First-principles data

Compound	Space group	Case	Theory	Remark	Result
CF3COOH on the fully Si–H terminated Si(111) surface	-	intact molecule, surface coverage 0.87 nm^-2	HSE06-D3//r²SCAN+rVV10	not checked against measurements; at best metastable, as a reacted form is lower in r2SCAN+rVV10	E_slab+ads − E_slab − E_ads,free -0.27 eV
[Co(C3H4N2)(OH)(H2O)4]⁺(aq)	-	octahedral, quartet, ligand bound by 1 ring N, protonated at ring N; ligand, in any protonation state: pyrazole	B3LYP-D4/C-PCM with no outer waters	-	length of the bond between Co and the ring N of the ligand 2.116 Å; d(Co–OH) 1.968 Å; r_min(Co–O_water) 2.176 Å; largest Co–Ow bond distance 2.206 Å
Σ55 (756)[11-2] symmetric tilt grain boundary in bcc Nb	-	-	DFT-PBEsol	the same calculation in r2SCAN missed its lab check	excess energy of the grain boundary per unit area 1.321 J m-2
NiAl(110) (clean surface)	-	MoCl5 adsorbed, 0.92 nm² supercell	RPBE//r²SCAN+rVV10	not checked against measurements	energy of molecular adsorption, with negative values meaning bound -1.60 eV
Cr3Si-type Mo3Al	-	-	r²SCAN + spin-orbit coupling	not checked against measurements	specific Sharvin conductance, (001) plane 0.561 ×10¹⁵ S/m²; specific Sharvin conductance, (110) plane 0.491 ×10¹⁵ S/m²; specific Sharvin conductance, (111) plane 0.501 ×10¹⁵ S/m²; ballistic conductance per area, mean over all planes 0.518 ×10¹⁵ S/m²
amorphous InGaZnO_x (In/Ga/Zn molar ratio 5/1/3)	-	In atom (bonded to 5 O; 3.14 Å from the defect) at an O vacancy holding two H (charge +2; as one H on metal and a hydroxyl; the missing O was bonded to 3 In and 1 Zn; nearest metals In at 2.1 Å, In at 2.1 Å, In at 2.6 Å, Zn at 2.7 Å and In at 3.6 Å)	DFT-r2SCAN	such values missed their lab check, which had only other elements; a learned potential made the glass; includes a lasting rearrangement of the glass	¹¹⁵In quadrupole coupling C_Q (eQV_zz/h) -205 MHz; η (EFG) 0.65
W (110), bare	-	reaction Mo(NMe2)4 → Mo(NMe2)3* + NMe2* (Mo(NMe2)4 = tetrakis(dimethylamido)molybdenum) at a full inhibitor layer of aniline (bound by aniline → C6H6N* + ½ H2; 2.0 per nm²), less one molecule per cell,, in-plane cell area 1.48 nm², pressure of the gas 10 Pa	transition-state theory on r²SCAN+rVV10	not checked against measurements; with estimated vibrations	log10 of the site-normalized net reaction rate in s⁻¹ at 150 °C, with competing channels neglected 4.2; log10 of the site-normalized net reaction rate in s⁻¹ at 250 °C, with competing channels neglected 4.1; log10 of the site-normalized net reaction rate in s⁻¹ at 350 °C, with competing channels neglected 4.1
MoO2(C2H5)Br(ads) → MoO2Br(ads) + C2H5(ads) on Mo(110)	-	-	RPBE//rev-vdW-DF2	this method puts whole depositions too far uphill	reaction energy relative to isolated adsorbed species, without coadsorbate interactions -0.23 eV
monoclinic IGZO (InGaZnO4)	P2/m, No. 10	magnesium atom occupying a zinc lattice site next to a fluorine interstitial defect, Ga and Zn ordered in rows, charge 0, spin 1/2, about C1 symmetry, nucleus: Zn with 5 O at 1.96 to 2.08 Å, 2.08 Å from the atom with the most spin	r²SCAN on HSE06 geometries	a lower, rearranged state exists	quadrupole coupling constant of ⁶⁷Zn -12.6 MHz; Voronoi atomic spin population ρ 0.009 electrons
bare TiN(100)	-	reaction Ru(tmm)(CO)3 → Ru(tmm)(CO)2* + CO* (Ru(tmm)(CO)3 = tricarbonyl(trimethylenemethane)ruthenium) at a full inhibitor layer of hexafluoroacetylacetone (enol) (bound by Hhfac → C5HO2F6* + ½ H2; 2.8 per nm²), 1.78 nm² cell, gas at 10 Pa	transition-state theory on r²SCAN+rVV10	not checked against measurements; from a constrained structure, not a true saddle; its electronic state is in doubt; the final products' energy is unknown; with estimated vibrations	log10 of the site-normalized net reaction rate in s⁻¹ at 150 °C, with competing channels neglected -40.8; log10 of the site-normalized net reaction rate in s⁻¹ at 250 °C, with competing channels neglected -33.4; log10 of the site-normalized net reaction rate in s⁻¹ at 350 °C, with competing channels neglected -28.4
a free-standing (110) film of 2 cation layers cut from α-PbO2-type (Pbcn) TiO2	-	indexed on a 4.5 × 5.5 × 4.9 Å cell, bare	LDA on r²SCAN+rVV10 geometries	not checked against measurements	γ_surf (mean of both faces) 1.04 J m-2; magnitude of the vacuum potential step across the slab 0.00 eV
epitaxial Ni lattice-matched in-plane to TiN(111), with a full layer of O at the positions of the next N atoms	-	-	DFT-PBEsol	the same calculation in r2SCAN+rVV10 missed its lab check on wetting; an idealized termination	layer 1 addition energy per atom, relative to the equilibrium bulk metal (negative: wets) 2.02 eV; formation energy per atom of monolayer 2 relative to the unstrained bulk metal 0.29 eV; formation energy per atom of monolayer 3 relative to the unstrained bulk metal 0.60 eV; Δγ for the first monolayer, bulk-metal reference 4.20 J m-2; energy released per atom on forming the first monolayer from free gas-phase atoms (positive if exothermic) 3.44 eV